Simulation summary

Crystal; Case; Method; Remark; Total energy difference with respect to the wurtzite phase [meV per formula unit]
layered hexagonal GaN co-doped with 25 cat% Ca and 25 cat% Si, held flat; zero external stress, random alloy modelled by one Ga₂₄Ca₁₂Si₁₂N₄₈ SQS; DFT (r2SCAN); not checked against measurements; 359.1
NaCl-type Al₀.₆₇Sc₀.₃₃N with Ge on 6.25% of cation sites, compensated by 2.08% cation-site vacancies; zero external stress, random alloy modelled by one Al₂₈Sc₁₆Ge₃N₄₈ SQS; DFT-PBEsol; the same calculation in r2SCAN+rVV10 missed its lab check; 47.8
rock salt Al0.75Sc0.25N with Mg on 18.8% of the cation sites and compensating vacancies on 6.25% of the N sites; stress-free, one quasi-random Al27Sc12Mg9N45 cell; DFT (r2SCAN); the same calculation in r2SCAN+rVV10 missed its lab check; 15.8
h-BN-like Al₀.₇₅Sc₀.₂₅N with 12.5% B substitution on the cation sublattice, layers constrained to be planar; zero external stress, random alloy modelled by one Al₃₀Sc₁₂B₆N₄₈ SQS; r²SCAN+rVV10; not checked against measurements; 189.7
layered hexagonal (held flat) GaN with Zn on 4.17% of the cation sites and Ta on 2.08% of the cation sites; stress-free, one quasi-random Ga45Zn2TaN48 cell; DFT (r2SCAN); not checked against measurements; 449.3
zb-GaN:Zn,Zr with Zn on 8.33% and Zr on 8.33% of cation sites; zero external stress, random alloy modelled by one Ga₄₀Zn₄Zr₄N₄₈ SQS; r²SCAN+rVV10; not checked against measurements; 9.7
NaCl-type Zn₀.₆₇Mg₀.₃₃O with Y on 8.33% of cation sites, compensated by 4.17% cation-site vacancies; zero external stress, random alloy modelled by one Zn₂₆Mg₁₆Y₄O₄₈ SQS; r²SCAN+rVV10; this method missed its lab check; -40.3
layered hexagonal (held flat) GaN with Dy on 25% of the cation sites; stress-free, one quasi-random Ga36Dy12N48 cell; DFT-PBEsol; not checked against measurements; 293.7
layered hexagonal GaN co-doped with 25 cat% Zn and 25 cat% Hf, held flat; zero external stress, random alloy modelled by one Ga₂₄Zn₁₂Hf₁₂N₄₈ SQS; r²SCAN+rVV10; not checked against measurements; 191.7
indium-doped Ga₀.₇₅Sc₀.₂₅N, rocksalt phase, doping level 4.17% of cation sites; zero external stress, random alloy modelled by one Ga₃₄Sc₁₂In₂N₄₈ SQS; DFT (r2SCAN); the same calculation in r2SCAN+rVV10 missed its lab check; 523.6
h-BN-like GaN with 20.8% B substitution on the cation sublattice, layers constrained to be planar; zero external stress, random alloy modelled by one Ga₃₈B₁₀N₄₈ SQS; DFT-PBEsol; not checked against measurements; 403.5
zb-AlN:Sc with Sc on 25% of cation sites; zero external stress, random alloy modelled by one Al₃₆Sc₁₂N₄₈ SQS; DFT (LDA); not checked against measurements; 66.9
rock salt GaN with Ca on 25% of the cation sites and Hf on 25% of the cation sites; stress-free, one quasi-random Ga24Ca12Hf12N48 cell; DFT (LDA); the same calculation in r2SCAN+rVV10 missed its lab check; 99.8
zinc blende Al0.67Sc0.33N with Y on 8.33% of the cation sites; stress-free, one quasi-random Al28Sc16Y4N48 cell; DFT (LDA); not checked against measurements; 133.8
layered hexagonal (held flat) GaN with Sb on 8.33% of the cation sites; stress-free, one quasi-random Ga44Sb4N48 cell; DFT-PBEsol; not checked against measurements; 447.0
zb-AlN:Li,Ti with Li on 4.17% and Ti on 8.33% of cation sites; zero external stress, random alloy modelled by one Al₄₂Ti₄Li₂N₄₈ SQS; HSE06 on r²SCAN+rVV10 geometries; not checked against measurements; 87.9